Simulation summary

Formula	Case	Theory	Remark	Result
rhodium solute at the Σ3[1-10](112) symmetrical tilt grain boundary in body-centered cubic molybdenum	solute concentration at the boundary of 1 atom/0.73 nm²	PBEsol	only its sign in r2SCAN was checked against measurements	Rice-Wang ΔW_sep per solute, most favorable free-surface site on either side of the fracture (< 0 embrittling) -0.47 eV
gallium at the coincidence-lattice interface between Mo(110) and bcc Ta(110)	interfacial solute density of one atom per 0.63 nm², 9:8 surface cells in coincidence at 19.5°, tantalum layer strained by 1.1% and 1.1%	RPBE	the same calculation in r2SCAN missed its lab check; an idealized interface, with no sites tried inside the Ta; an atom of the conductor has entered the other material	change in Griffith work of interfacial separation per solute atom (Rice-Wang, negative if embrittling), solute on the tantalum fracture surface -1.08 eV
Mg at the coincidence interface of Cu(111) with N-terminated wurtzite AlN(000-1)	one solute atom per 0.72 nm², matched at 13:9 surface cells, rotated by 13.9°, AlN strained by -2.2% and -2.2%	RPBE	the same calculation in r2SCAN missed its lab check; an idealized interface, with no sites tried inside the AlN; the cell's two interfaces act on each other across the thin layer; the fracture surfaces are metastable; the conductor would break within itself first; includes a transfer of charge that parted faces wouldn't have	solute-induced change in the work of separation per solute atom in the Rice-Wang model, solute on the AlN side after fracture (negative = embrittling) -1.90 eV
substitutional Ru on a Si site at the C54 TiSi2(001)/bcc Ta(110) coincidence interface	solute coverage of one atom per 1.18 nm², 6 surface cells matched to 15, twisted by 10.7°, Ta under 1.6% and 0.2% strain, shortest axis taken as a and longest as c	RPBE	the same calculation in r2SCAN missed its lab check; an idealized interface, with no sites tried inside the Ta; the conductor would break within itself first	solute-induced change in the work of separation per solute atom in the Rice-Wang model, solute on the TiSi2 side after fracture (negative = embrittling) 0.12 eV
Cr solute at the (11-22)[1-100] symmetrical tilt grain boundary in hcp Ru	solute concentration at the boundary of 1 atom/0.95 nm²	PBEsol	only its sign in r2SCAN was checked against measurements	Rice-Wang ΔW_sep per solute, most favorable free-surface site on either side of the fracture (< 0 embrittling) 0.08 eV
interstitial C at the coincidence interface of tetragonal WSi2(110) with N-terminated TiN(111)	one solute atom per 0.71 nm², matched at 4:9 surface cells, rotated by 0.2°, TiN strained by 1.2% and 0.4%	PBEsol	the same calculation in r2SCAN missed its lab check; an idealized interface, with no sites tried inside the TiN; the fracture surfaces are metastable	solute-induced change in the work of separation per solute atom in the Rice-Wang model, solute on the WSi2 side after fracture (negative = embrittling) -0.73 eV
Ru on the Ni sublattice at the Σ5 (210)[001] symmetric tilt GB of NiSi2 with the fluorite structure	solute concentration at the boundary of 1 atom/1.30 nm²	PBEsol	not checked against measurements; the cut leaves faces that lie above the crystal's plain ones	change in ideal work of separation per segregant atom, Rice-Wang thermodynamic model, segregant remaining at its as-fractured site (negative if embrittling) 0.84 eV
Zr at the Cu(111)/Ta-terminated rock-salt TaN(111) coincidence interface	Γ = 1/0.72 atoms/nm², 13:9 interface supercell, twisted by 13.9°, TaN lattice strained -2.3% and -2.3%	RPBE	the same calculation in r2SCAN missed its lab check; an idealized interface, with no sites tried inside the TaN; the partner has distorted; the conductor would break within itself first	change in Griffith work of interfacial separation per solute atom (Rice-Wang, negative if embrittling), solute on the copper fracture surface 0.47 eV